{"formula": "amorphous Ga-Zn oxide (Ga:Zn = 2:1)", "case": "O atom (bonded to 1 Ga and 2 Zn; 2.96 Å from the defect) at interstitial H (charge -1; as a hydroxyl; nearest metals Ga at 2.4 Å, Zn at 2.5 Å, Ga at 2.7 Å, Zn at 2.8 Å and Ga at 2.9 Å)", "xc": "r²SCAN", "remark": "not checked against measurements; a learned potential made the glass; metals trap two of the electrons; includes a lasting rearrangement of the glass; without the cell's charged background, about 0.2 eV higher per unit of positive charge; with the core hole its sign may differ", "O 1s binding energy shift without final-state effects, relative to the O average in the defect-free film [eV]": -0.57, "change in the atom's initial-state O 1s binding energy on introducing the defect [eV]": 0.06}
{"formula": "a-GaZnO (Ga:Zn = 1:1)", "case": "O atom (neighbours Ga at 1.85 Å (which has 5 O), Ga at 1.97 Å (5 O), Zn at 2.00 Å (5 O)), undefected host, quenched structure no. 5", "xc": "r²SCAN", "remark": "not checked against measurements; a learned potential made the glass", "O 1s binding energy shift without final-state effects, relative to the O average in the defect-free film [eV]": -0.63}
{"formula": "amorphous phase of In-Ga-Zn-O with 4:1:1 cation stoichiometry", "case": "O atom (bonded to 2 In and 2 Ga; 2.75 Å from the defect) at an O vacancy holding one H (charge +1; as H on metal; the missing O was bonded to 2 In and 1 Ga; nearest metals Ga at 1.7 Å, In at 2.4 Å, In at 2.6 Å, In at 3.3 Å and In at 3.6 Å)", "xc": "r²SCAN", "remark": "not checked against measurements; a learned potential made the glass; without the cell's charged background, about 0.2 eV higher per unit of positive charge; with the core hole its sign may differ", "O 1s binding energy shift without final-state effects, relative to the O average in the defect-free film [eV]": 0.42, "change in the atom's initial-state O 1s binding energy on introducing the defect [eV]": 0.02}
{"formula": "amorphous phase of In-Ga-Zn-O with 2:1:2 cation stoichiometry", "case": "O atom (bonded to 3 In; 1.64 Å from the defect) at interstitial H (charge -1; as a hydroxyl; nearest metals Zn at 2.4 Å, Zn at 2.5 Å, In at 2.7 Å, In at 2.9 Å and In at 3.0 Å)", "xc": "r²SCAN", "remark": "not checked against measurements; a learned potential made the glass; it may ionize in a larger cell; metals trap two of the electrons, and in HSE06 such forms are almost never as stable as charge +1; includes a lasting rearrangement of the glass; without the cell's charged background, about 0.2 eV higher per unit of positive charge; with the core hole its sign may differ", "O 1s binding energy shift without final-state effects, relative to the O average in the defect-free film [eV]": -0.42, "change in the atom's initial-state O 1s binding energy on introducing the defect [eV]": -0.04}